First-principles data

According to r²SCAN+rVV10, quartz-type AlAsO4 has a density of 3.45 g/cm³, an energy above competing phases of 35 meV/atom and a cohesive energy of 5.24 eV/atom. Measurements on it find a density of 3.32 g/cm³ (alarsite).
According to r²SCAN+rVV10, Nb2AlB6 in P6/mmm has a density of 5.70 g/cm³, an energy above competing phases of 37 meV/atom, a cohesive energy of 6.65 eV/atom and a states at Fermi level of 0.27 per eV per atom.
At the r2SCAN meta-GGA level, α-cristobalite SiO2 in P41212 shows a density of 2.32 g/cm³, an energy above competing phases of 7 meV/atom and a cohesive energy of 6.46 eV/atom. When SiO2 (P41212) is measured, the density is 2.26 g/cm³ (cristobalite, X-ray density, phase in fly ash sintered at 1200 C, X-ray diffraction) and the cohesive energy is 6.4 eV per atom (α-cristobalite).
According to r2SCAN meta-GGA, Y2Cu2Hg in Cmmm has a density of 8.04 g/cm³, an energy above competing phases of -7 meV/atom, a cohesive energy of 3.69 eV/atom and a states at Fermi level of 0.59 per eV per atom.
At the r²SCAN+rVV10 level, Na2HgI4 in I-42m shows a density of 4.46 g/cm³, an energy above competing phases of 78 meV/atom and a cohesive energy of 2.17 eV/atom.
According to r2SCAN meta-GGA, Pd8GaGe2 in Immm has a density of 10.70 g/cm³, an energy above competing phases of 28 meV/atom, a cohesive energy of 4.41 eV/atom and a states at Fermi level of 0.29 per eV per atom.
At the r2SCAN meta-GGA level, Mg3Ga in Pm-3m shows a density of 2.95 g/cm³, an energy above competing phases of 45 meV/atom, a cohesive energy of 2.07 eV/atom and a states at Fermi level of 0.37 per eV per atom.
At the r2SCAN meta-GGA level, Zr3Sn7O20 in Cmmm shows a density of 6.37 g/cm³, an energy above competing phases of 42 meV/atom and a cohesive energy of 5.58 eV/atom.
According to r²SCAN+rVV10, MgZn3Se4 in P-43m has a density of 4.77 g/cm³, an energy above competing phases of 20 meV/atom and a cohesive energy of 3.18 eV/atom.
According to r2SCAN meta-GGA, Li6Hg3In in P21/m has a density of 7.08 g/cm³, an energy above competing phases of 9 meV/atom, a cohesive energy of 1.67 eV/atom and a states at Fermi level of 0.26 per eV per atom.
At the r2SCAN meta-GGA level, Na6MgCl8 in Fm-3m shows a density of 2.13 g/cm³, an energy above competing phases of -5 meV/atom and a cohesive energy of 3.35 eV/atom.
According to HSE06 hybrid DFT, Tb2Te3 in Fddd has a density of 6.55 g/cm³ and an energy above competing phases of -78 meV/atom.
According to r2SCAN meta-GGA, K4MnBr6 in R-3c has a density of 3.19 g/cm³, an energy above competing phases of -2 meV/atom and a cohesive energy of 3.12 eV/atom. When it is measured, the density is 3.18 g/cm³ (K4CdCl6 type, powder, 298 K, pycnometry and X-ray).
According to r2SCAN meta-GGA, YZn11Al in C2/m has a density of 6.98 g/cm³, an energy above competing phases of 8 meV/atom, a cohesive energy of 2.04 eV/atom and a states at Fermi level of 0.21 per eV per atom.
According to r2SCAN meta-GGA, Sc3Cu4Ge4 in Immm has a density of 6.52 g/cm³, an energy above competing phases of -38 meV/atom, a cohesive energy of 4.54 eV/atom and a states at Fermi level of 0.20 per eV per atom.
At the DFT (PBEsol) level, Li2HfWO6 in R3 shows a density of 7.40 g/cm³ and an energy above competing phases of 38 meV/atom.
At the r2SCAN meta-GGA level, Ac2S3 in R-3c shows a density of 5.56 g/cm³, an energy above competing phases of 72 meV/atom and a cohesive energy of 5.65 eV/atom. Experimentally, Ac2S3 (cubic, I-43d) has a density of 6.75 g/cm³ (298 K).
At the r2SCAN meta-GGA level, NaNiIO6 in P312 shows a density of 4.62 g/cm³, an energy above competing phases of -7 meV/atom and a cohesive energy of 3.51 eV/atom.
At the r²SCAN+rVV10 level, SrCaMg in P4/nmm shows a density of 2.16 g/cm³, an energy above competing phases of 28 meV/atom, a cohesive energy of 2.03 eV/atom and a states at Fermi level of 1.13 per eV per atom.
According to r2SCAN meta-GGA, Sc3InO6 in Cmc21 has a density of 4.95 g/cm³, an energy above competing phases of 134 meV/atom and a cohesive energy of 6.37 eV/atom.
According to r2SCAN meta-GGA, Sr2RuN2 in I4/mmm has a density of 5.26 g/cm³, an energy above competing phases of 61 meV/atom, a cohesive energy of 4.50 eV/atom and a states at Fermi level of 0.12 per eV per atom.
At the r2SCAN meta-GGA level, InHf2ZrN2 in P63/mmc shows a density of 10.79 g/cm³, a cohesive energy of 6.45 eV/atom and a states at Fermi level of 0.469 per eV per atom.
According to r²SCAN+U, MnGa2O4 in Imma has a density of 5.74 g/cm³ and an energy above competing phases of 66 meV/atom.
According to r2SCAN meta-GGA, NaBa3RuO6 in R-3c has a density of 5.95 g/cm³, an energy above competing phases of -75 meV/atom and a cohesive energy of 5.13 eV/atom.